First-principles data

| formula | symmetry | case | theory | remark | result |
|---|---|---|---|---|---|
| clean Cu(111) | - | Al atom (in C4H13AlN; bonded to 2 H and N, and to 3 Cu of the surface) of reacted AlH3(NEtMe2) (split into C4H13AlN (on Cu) and H (on Cu)), surface concentration Γ = 1.14 nm⁻² | r2SCAN ΔSCF on r2SCAN+rVV10 geometries | its lab check passed, but had no case like this; its calibration, in a metal, may not carry over; other products may be lower | core-level Al 2p3/2 binding energy (from the Fermi level, calibrated to one measured line) 73.00 eV |
| HfO2:Ni (3.12 cat%) in the monoclinic P21/c phase with compensating V_O on 1.56% of sites | - | zero stress, one Hf31NiO63 special quasirandom structure (SQS) | GGA-PBEsol | not checked against measurements | mean optical permittivity 4.98 |
| TiO2(001) (anatase, hydroxylated, terminal OH at 4.7 nm⁻²) | - | C atom (in C2F3O2; bonded to 2 O and C) of the adsorbed product of the step OH* + CF3COOH → O2CCF3* + H2O, surface concentration Γ = 0.78 nm⁻² | PBEsol ΔSCF on r2SCAN+rVV10 geometries | its lab check passed, but had no case like this; the real surface's full reconstruction is left out; the product may have lower forms; less sure, as electrons probably drifted into a level that the hole pulls down | core-level C 1s binding energy (from the vacuum level of the adsorbate-free surface, calibrated to one measured line) 294.34 eV |
| SrSn4 | Cmcm | after r2SCAN structural relaxation, unit cell with a < c < b | LAK + Boltzmann transport with a constant relaxation time | the same calculation in r2SCAN missed its lab check on Hall coefficients for a constant mean free path | ordinary weak-field Hall coefficient at 295 K (negative if electron-like) (field along a) 0.954 ×10⁻¹⁰ m³/C; ordinary weak-field Hall coefficient at 295 K (negative if electron-like) (field along b) 1.54 ×10⁻¹⁰ m³/C; ordinary weak-field Hall coefficient at 295 K (negative if electron-like) (field along c) -0.710 ×10⁻¹⁰ m³/C; ordinary weak-field Hall coefficient at 295 K (negative if electron-like) (averaged over directions) 0.594 ×10⁻¹⁰ m³/C |